Simulation summary

Compound; Space group; Functional; Remark; Electron band mass [m0]
BaTiSn2O6; P4mm, no. 99; HSE06; doubtful; 0.74